Calculations on a Cl atom (bonded to Si, and to Hf of the surface) of intact adsorbed SiCl4 on a-HfO$_{2}$ with OH coverage of 6.7 nm⁻² (areal coverage of 0.84 per square nanometer) with PBEsol ΔSCF on r2SCAN+rVV10 geometries (remark: its lab check passed, but had no case like this; one small patch, and a learned potential made the glass; at best metastable, as a reacted form is lower) yield a binding energy E$_{b}$ of the chlorine 2p3/2 level with respect to the vacuum level of the surface without adsorbates (calibrated to one measured line) of 203.12 eV.
With RPBE ΔSCF on r2SCAN+rVV10 geometries, we obtain for a Cl atom (in ClH2Si; bonded to Si) of the adsorbed product of the step SiH2Cl2 → SiH2Cl* + Cl* on bare Cu(111) (coverage 1.14 per nm²) (remark: its lab check passed, but had no case like this; the product may have lower forms) an E$_{B}$(Cl 2p3/2) (E$_{F}$ = 0, calibrated to one experimental line) of 198.89 eV.